Simulation summary

[HSE06] cubic BN, Si_i (remark: the guest may have taken a host atom's site): r_min(Si–N), charge state q = +1 = 1.71 Å, r_min(Si–N), charge state q = -1 = 1.73 Å